{"formula": "aqueous [W(OH)3(H2O)3]⁺", "case": "distorted octahedral, triplet", "xc": "ωB97M-V/SMD//B3LYP-D4 with no outer waters", "partial charge on W from IAO population analysis [e]": 1.77, "average net charge per OH⁻ ligand from IAO population analysis [e]": -0.47, "average IAO charge per water ligand [e]": 0.21, "IAO charge on the most positive H [e]": 0.450, "spin population at the W center": 1.89}
{"formula": "aqueous [WO2(C6H4NO2)(OH)(H2O)]", "case": "distorted octahedral, singlet, ligand bound by 1 carboxyl O and 1 ring N; ligand, in any protonation state: picolinate", "xc": "ωB97M-V/SMD//B3LYP-D4 with no outer waters", "partial charge on W from IAO population analysis [e]": 2.03, "intrinsic atomic orbital charge on the picolinate ligand [e]": -0.39, "aqua ligand charge (IAO) [e]": 0.14, "IAO fragment charge of the hydroxido ligand [e]": -0.38, "⟨q_IAO(O_oxo)⟩ [e]": -0.70, "IAO charge on the most positive H [e]": 0.440}
{"formula": "neutral complex [WO₂(C₉H₆NO)(OH)(H₂O)] in water", "case": "distorted octahedral, singlet, ligand bound by 1 phenolic O and 1 ring N; ligand, in any protonation state: 8-hydroxyquinolinate", "xc": "ωB97M-V/SMD//B3LYP-D4 with no outer waters", "partial charge on W from IAO population analysis [e]": 2.03, "intrinsic atomic orbital charge on the 8-hydroxyquinolinate ligand [e]": -0.31, "IAO fragment charge of the hydroxido ligand [e]": -0.40, "⟨q_IAO(O_oxo)⟩ [e]": -0.72, "aqua ligand charge (IAO) [e]": 0.14, "IAO charge on the most positive H [e]": 0.438}